When tetragonal CaY3Zn2 (P4/mmm) is calculated with r2SCAN, the imaginary part of the interband dielectric function at 3 eV is 8.1 and the imaginary part of the interband dielectric function at 5 eV is 4.4.
When tetragonal Ti4GaP (P4/mcc) is calculated with r2SCAN, the imaginary part of the interband dielectric function at 3 eV is 12 and the imaginary part of the interband dielectric function at 5 eV is 8.6.
We ran r2SCAN on Ag6In (R-3) and found that its imaginary part of the interband dielectric function at 3 eV is 5.6 and its imaginary part of the interband dielectric function at 5 eV is 3.5.
When orthorhombic Ta5Al (Cmmm) is calculated with r2SCAN, the imaginary part of the interband dielectric function at 3 eV is 13 and the imaginary part of the interband dielectric function at 5 eV is 14.
We ran r2SCAN on rhombohedral ordered CaMg0.5Zn4.5 (R-3m) and found that its imaginary part of the interband dielectric function at 3 eV is 8.7 and its imaginary part of the interband dielectric function at 5 eV is 3.2.
When monoclinic ordered TiGe0.75Si0.25 (P21/m) is calculated with r2SCAN, the imaginary part of the interband dielectric function at 3 eV is 11 and the imaginary part of the interband dielectric function at 5 eV is 13.
We ran r2SCAN on MgIn2Sn (P4/mmm) and found that its imaginary part of the interband dielectric function at 3 eV is 6.9 and its imaginary part of the interband dielectric function at 5 eV is 1.4.
When hexagonal LaRh3 (P63/mmc) is calculated with r2SCAN, the imaginary part of the interband dielectric function at 3 eV is 17 and the imaginary part of the interband dielectric function at 5 eV is 8.8.
When CoPd2S4 (Imma) is calculated with r2SCAN, the imaginary part of the interband dielectric function at 0.5 eV is 22, the imaginary part of the interband dielectric function at 0.75 eV is 15, the imaginary part of the interband dielectric function at 1 eV is 23, the imaginary part of the interband dielectric function at 1.25 eV is 27, the imaginary part of the interband dielectric function at 1.5 eV is 23 and the imaginary part of the interband dielectric function at 2 eV is 18.
When orthorhombic Mg2Au8Zn (Immm) is calculated with r2SCAN, the imaginary part of the interband dielectric function at 3 eV is 6.4 and the imaginary part of the interband dielectric function at 5 eV is 4.2.
We ran r2SCAN on tetragonal TiAg3 (P4/nmm) and found that its imaginary part of the interband dielectric function at 0.5 eV is 57, its imaginary part of the interband dielectric function at 0.75 eV is 46, its imaginary part of the interband dielectric function at 1 eV is 53, its imaginary part of the interband dielectric function at 1.25 eV is 33, its imaginary part of the interband dielectric function at 1.5 eV is 26 and its imaginary part of the interband dielectric function at 2 eV is 19.
We ran r2SCAN on orthorhombic Mg3Pd2Ga9 (Immm) and found that its imaginary part of the interband dielectric function at 0.5 eV is 52, its imaginary part of the interband dielectric function at 0.75 eV is 49, its imaginary part of the interband dielectric function at 1 eV is 39, its imaginary part of the interband dielectric function at 1.25 eV is 41, its imaginary part of the interband dielectric function at 1.5 eV is 51 and its imaginary part of the interband dielectric function at 2 eV is 34.
When monoclinic AgMg5S6 (C2/m) is calculated with r2SCAN, the imaginary part of the interband dielectric function at 3 eV is 0.19 and the imaginary part of the interband dielectric function at 5 eV is 1.8.
When monoclinic Sr4Cu2Al3 (C2/m) is calculated with r2SCAN, the imaginary part of the interband dielectric function at 0.5 eV is 68, the imaginary part of the interband dielectric function at 0.75 eV is 37, the imaginary part of the interband dielectric function at 1 eV is 26, the imaginary part of the interband dielectric function at 1.25 eV is 25, the imaginary part of the interband dielectric function at 1.5 eV is 18 and the imaginary part of the interband dielectric function at 2 eV is 11.
We ran r2SCAN on inverse Heusler Mn2CoSi and found that its imaginary part of the interband dielectric function at 0.5 eV is 18, its imaginary part of the interband dielectric function at 0.75 eV is 10, its imaginary part of the interband dielectric function at 1 eV is 14, its imaginary part of the interband dielectric function at 1.25 eV is 18, its imaginary part of the interband dielectric function at 1.5 eV is 16 and its imaginary part of the interband dielectric function at 2 eV is 19.
When ZrTi2Cu (P4/mmm) is calculated with r2SCAN, the imaginary part of the interband dielectric function at 0.5 eV is 86, the imaginary part of the interband dielectric function at 0.75 eV is 77, the imaginary part of the interband dielectric function at 1 eV is 53, the imaginary part of the interband dielectric function at 1.25 eV is 38, the imaginary part of the interband dielectric function at 1.5 eV is 28 and the imaginary part of the interband dielectric function at 2 eV is 21.